Calculated properties

Crystal	Space group	Case	Theory	Result	measured
B2 ThTe	-	-	r²SCAN+rVV10	density 10.45 g/cm³; energy above competing phases -88 meV/atom; cohesive energy 5.65 eV/atom; states at Fermi level 0.40 per eV per atom	density = 10.65 g/cm³ (CsCl type, X-ray density)
hexagonal Hg₄Pd₂Ra₃	P6̄2m, #189	-	DFT (r2SCAN)	density 10.07 g/cm³; cohesive energy 2.10 eV/atom; states at Fermi level 0.51 per eV per atom	-
HfO2	Pmn21	-	DFT (LDA)	density 10.83 g/cm³	HfO2 (phase not stated): density = 10.1 g/cm³
rhombohedral FeAsF₆	R3, #146	-	r²SCAN+U	density 3.76 g/cm³	-
monoclinic W₄Li₂O₁₃	C2, #5	-	DFT (r2SCAN)	density 6.52 g/cm³; energy above competing phases 10 meV/atom; cohesive energy 6.13 eV/atom	-
orthorhombic MgKPO₄	Pna2₁, #33	-	r²SCAN+rVV10	density 2.60 g/cm³; energy above competing phases 12 meV/atom; cohesive energy 5.27 eV/atom	-
rhombohedral Cd₃TeO₆	R3̄, #148	-	r²SCAN+rVV10	density 6.96 g/cm³; energy above competing phases -52 meV/atom; cohesive energy 3.73 eV/atom	-
orthorhombic NiYSi₃	Cmmm, #65	-	DFT (r2SCAN)	density 4.74 g/cm³; cohesive energy 5.26 eV/atom; states at Fermi level 0.244 per eV per atom	-
potassium sodalite (Al₃K₄Si₃O₁₂Cl)	-	-	DFT (r2SCAN)	density 2.28 g/cm³; energy above competing phases 3 meV/atom; cohesive energy 5.72 eV/atom	-
Re5RuAlSi3	P4mm	-	DFT (r2SCAN)	density 14.22 g/cm³; cohesive energy 6.49 eV/atom; states at Fermi level 0.436 per eV per atom	-
orthorhombic NOF₃	Pnma, #62	-	r²SCAN+D4	density 2.15 g/cm³; energy above competing phases -126 meV/atom	-
triclinic ordered SbOI₀.₅Cl₀.₅	P1̄, #2	-	DFT (r2SCAN)	density 4.47 g/cm³; energy above competing phases 31 meV/atom; cohesive energy 3.32 eV/atom	-
cubic Tl₁₂NiLa₄	Im3̄m, #229	-	DFT (r2SCAN)	density 10.97 g/cm³; energy above competing phases 41 meV/atom; cohesive energy 3.03 eV/atom; states at Fermi level 0.40 per eV per atom	-
LuZnCCl	P-3m1	-	r²SCAN+D4	density 7.15 g/cm³; energy above competing phases 139 meV/atom	-
Y2GeCl2	P-3m1	-	r²SCAN+rVV10	density 4.07 g/cm³; energy above competing phases -41 meV/atom; cohesive energy 5.04 eV/atom	-
trigonal RbSeO₂F	P3₁, #144	spin-unpolarized	DFT (r2SCAN)	density 3.96 g/cm³; cohesive energy 3.63 eV/atom	-
cubic CuAs₂	Pa3̄, #205	-	DFT (r2SCAN)	density 6.81 g/cm³; energy above competing phases 98 meV/atom; cohesive energy 3.12 eV/atom; states at Fermi level 0.42 per eV per atom	CuAs2 (paxite, P21/c): density = 5.97 g/cm³ (calculated from X-ray cell)
Lu2IrSiTe	R3m	-	DFT (r2SCAN)	density 10.22 g/cm³; energy above competing phases 6 meV/atom; cohesive energy 5.81 eV/atom; states at Fermi level 0.37 per eV per atom	-
monoclinic W₃Sr₂Cs₂O₁₂	C2, #5	-	DFT (r2SCAN)	density 5.19 g/cm³; energy above competing phases 50 meV/atom; cohesive energy 5.96 eV/atom	-
hexagonal Al₅PdMg₃	P6̄2m, #189	-	DFT (r2SCAN)	density 3.26 g/cm³; energy above competing phases 60 meV/atom; cohesive energy 3.24 eV/atom; states at Fermi level 0.24 per eV per atom	-
cubic Ti₆SbSe	Pm3̄, #200	-	DFT-PBE	density 6.00 g/cm³; energy above competing phases 139 meV/atom; cohesive energy 4.99 eV/atom; states at Fermi level 1.64 per eV per atom	-
cubic RhPo₂	Pa3̄, #205	-	DFT (r2SCAN)	density 11.25 g/cm³; energy above competing phases 36 meV/atom; cohesive energy 3.50 eV/atom; states at Fermi level 0.65 per eV per atom	-
Na3LuF6	R3	-	DFT (r2SCAN)	density 4.21 g/cm³; energy above competing phases 36 meV/atom; cohesive energy 4.80 eV/atom	-
Ge2TeI2	P-3m1	-	r²SCAN+D4	density 5.42 g/cm³; energy above competing phases 39 meV/atom	-